Computed values

HSE06 run on silicon carbodiimide nitride (space group Aea2), scandium substitutional on carbon (remark: this charge state isn't settled) finished: nearest-neighbor Sc-N distance (charge state -3) = 1.90 Å, Sc dopant offset from the lattice site at q = -3 = 1.61 Å
ωB97M-V/SMD//B3LYP-D4 with 12 explicit outer waters run on conversion of [Zn(H2O)6]²⁺ to [Zn(C6H15NO3)(H2O)2]²⁺ in water with uptake of one C6H15NO3 and loss of 4 H2O, ligand, in any protonation state: triethanolamine (remark: this method missed its lab check; the method's mean absolute error on like measurements is 2.5 log units) finished: log10 of the association constant at 25 °C = 6.8, standard reaction free energy ΔG° at 25 °C = -38.6 kJ/mol